Compound, System, Method, Remark, a-axis Born effective charge averaged over the Li atoms [e], Average Z*bb(Li) [e], Born effective charge along c averaged over all Li ions [e], a-axis Born effective charge averaged over the O atoms [e], Average Z*bb(O) [e], Born effective charge along c averaged over all O ions [e]
anatase TiO2 with 3 Sb for Ti and 1 Li for Ti in 16 formula units, "lowest arrangement found, stress-free, space group C2, the ideal anatase cell's axes a ≤ b", PBEsol on r²SCAN+rVV10 geometries, not checked against measurements, 1.37, 1.37, 1.16, -2.78, -2.78, -2.51